Computed values

Compound & Symmetry & System & Method & Remark & Distance from the Bi atom to its nearest neighbour, N (charge +1) [Å] & Displacement of the Bi atom from the lattice site (charge +1) [Å] \\
\hline
Si2CN4 & Aea2 & Bi on C's site & DFT-r2SCAN & this charge state isn't settled & 2.10 & 1.58 \\